First-principles data

WC gives YSc2In2N5 (R3m) (-3% biaxial strain in the (0001) plane) a mean electron mass of 0.49 electron masses.
r2SCAN meta-GGA gives tetragonal Ba2 O6 Ti1 Zr1 (P4/mmm) (+2% uniaxial strain parallel to [100]) a mean electron mass of 0.68 electron masses.
DFT (PBEsol) predicts that rhombohedral Ba1 Cl2 F2 Pb1 (R-3m) (remark: doubtful) has a mean electron mass of 0.99 electron masses.
r2SCAN meta-GGA predicts that hexagonal Cd1 Te3 Zn2 (P63mc) has a mean electron mass of 0.11 electron masses.